Computed values

[HSE06-D3(BJ)//r2SCAN+rVV10] otherwise clean InP(111)A-2×2, reaction AsH2C(CH3)3(g) + Cl* → AsHC(CH3)3* + HCl(g) (exchange with a surface group; the molecule's H atom bonds to the surface group's Cl atom, and the rest of the molecule stays on the surface) at a surface In atom, H on an adjacent P, 1.80 nm² surface cell (remark: not checked against measurements): activation barrier (from the adsorbed state) = 1.36 eV, transition-state energy (relative to the separated reactants) = 0.25 eV, reverse barrier (from the adsorbed products) = 0.02 eV, overall barrier (largest rise from any state to a later one, desorption included) = 1.64 eV
[RPBE//r2SCAN+rVV10] amorphous InGaZnO4 with 6.9 OH per nm², reaction OH* + H2S → SH* + H2O (surface group's replacement), 1.16 nm² cell (remark: not checked against measurements; a higher saddle may lie on the way; one patch of a glass that a learned potential made; other bonds change too; the saddle covers only a later part of the step): activation barrier (largest rise from a minimum to a saddle) = 0.36 eV, transition-state energy (relative to the separated reactants) = 0.61 eV, overall barrier (largest rise from any state to a later one, desorption included) = 0.64 eV
[HSE06-D3(BJ)//r2SCAN+rVV10] amorphous Si2N2O with 1.7 NH2, 3.4 OH and 3.4 NH per nm², etch step (*NH)2(*O)Si(OH) + HF(g) → (*NH)2SiF(OH) + *OH (HF breaking the Si-O back bond), at the Si that starts bonded to O at 1.62, O at 1.66, N at 1.70 and N at 1.73 Å, whose 1.66 Å bond breaks, 1.18 nm² cell (remark: r2SCAN+rVV10 missed its lab check on barriers; a higher saddle may lie on the way; its edge-sharing tetrahedra may be unusually reactive; one patch of a glass that a learned potential made; one site of one small amorphous model; the surface is metastable, as it has a lower form): activation barrier (from the adsorbed state) = 1.91 eV, transition-state energy (relative to the separated reactants) = 1.05 eV
[rev-vdW-DF2//r2SCAN+rVV10] α-cristobalite SiO2(101) with 4.9 single silanols per nm², reaction O-B(OEt)2* + H2O → O-B(OH)(OEt)* + EtOH (co-reactant's ligand exchange; following O-H* + B(OEt)3 → O-B(OEt)2* + EtOH; the grafted B is bonded to one O of the surface), 1.63 nm² cell (remark: r2SCAN+rVV10 missed its lab check on barriers): activation barrier (from the adsorbed state) = 0.70 eV, transition-state energy (relative to the separated reactants) = 0.02 eV, reverse barrier (from the adsorbed products) = 0.56 eV, overall barrier (largest rise from any state to a later one, desorption included) = 1.00 eV
[HSE06-D3(BJ)//r2SCAN+rVV10] otherwise Cl-terminated Ge(001)-(2×1), reaction Si3H8(g) → SiH(SiH3)2* + H* (dissociative adsorption) at the two atoms of one dimer (bare Ge and bare Ge), surface cell area 2.56 nm² (remark: r2SCAN+rVV10 missed its lab check on barriers): activation barrier (from the adsorbed state) = 0.59 eV, transition-state energy (relative to the separated reactants) = -0.49 eV, reverse barrier = 1.57 eV, overall barrier (largest rise from any state to a later one) = 0.59 eV
[HSE06-D3(BJ)//r2SCAN+rVV10] diamond(100)-(2×1), with one F on each dimer atom, etch step (*C)2(*CF)CF + HF(g) → (*C)2CF2 + *CHF (HF breaking the C-C dimer bond), 1.01 nm² cell (remark: r2SCAN+rVV10 missed its lab check on barriers): activation barrier (from the adsorbed state) = 6.60 eV, transition-state energy (relative to the separated reactants) = 6.53 eV, reverse barrier = 0.80 eV, overall barrier (largest rise from any state to a later one) = 6.60 eV
[RPBE//r2SCAN+rVV10] clean (110) surface of W, reaction Et* + H* → C2H6 (ligand's removal by adsorbed hydrogen; following C2H6 → Et* + H*), surface cell area 1.13 nm² (remark: not checked against measurements): activation barrier = 1.19 eV, reverse barrier (from the adsorbed products) = 0.86 eV
[ωB97M-V//r2SCAN+rVV10] adsorbate-free zinc-blende ZnS(110) surface, etch step (*Br)(*SH)2ZnBr → the surface without it + ZnBr2(g) (ZnBr2 leaving; once the site has reacted with 2 HBr), surface unit cell of 1.22 nm² (remark: not checked against measurements; no saddle was found): activation barrier = 1.16 eV
[RPBE//r2SCAN+rVV10] hydroxylated anatase TiO2(001), OH_t density = 4.7 nm⁻² (t = terminal), reaction O-H* + TiBr4 → O-TiBr3* + HBr (first ligand exchange), surface cell area 1.28 nm² (remark: r2SCAN+rVV10 missed its lab check on barriers; a lower path may exist; other bonds change too): activation barrier (from the adsorbed state) = 1.14 eV, overall barrier (largest rise from any state to a later one, desorption included) = 1.59 eV
[r2SCAN+rVV10] bare GaAs(110), etch step (*As)2(*AsH)GaCl → the surface without it + GaCl(g) (GaCl leaving; once the site has reacted with 1 HCl), 1.35 nm² cell (remark: not checked against measurements; a spin crossing wasn't calculated; a structure isn't fully relaxed; it's only for a move to another site; the saddle may be that of another motion): activation barrier = 2.67 eV, reverse barrier (from the adsorbed products) = 0.95 eV
[HSE06-D3(BJ)//r2SCAN+rVV10] β-Si3N4(0001) with 6.0 NH2 and 6.0 NH per nm², reaction Cr(CO)6 → Cr(CO)5* + CO (neutral ligand's displacement), 1.50 nm² cell (remark: not checked against measurements): activation barrier (from the adsorbed state) = 1.57 eV, transition-state energy (relative to the separated reactants) = 1.09 eV, reverse barrier (from the adsorbed products) = 0.97 eV, overall barrier (largest rise from any state to a later one, desorption included) = 1.57 eV
[rev-vdW-DF2//r2SCAN+rVV10] Si0.5Ge0.5(100)-(2×1), with one Cl on each dimer atom, etch step Cl(g) → Cl (on the site's own Ge), with none of the surface's bonds parted, though Ge-Ge is stretched to 3.0 Å (the first reaction of Cl• near the Ge-Si dimer bond of (*Ge)2(*SiCl)GeCl), before the step the site Ge has bonds of 2.16 (to Cl), 2.44 and 2.45 (to Ge) and 2.47 Å (to Si), 1.22 nm² slab cell (remark: r2SCAN+rVV10 missed its lab check on barriers; another bond may react more easily; its electronic state is in doubt; one random arrangement of the alloy; semilocal DFT tends to lower or remove radicals' barriers; the etchant has already bound at the start; the saddle may be that of another motion): activation barrier (from the start of the path) = 0.22 eV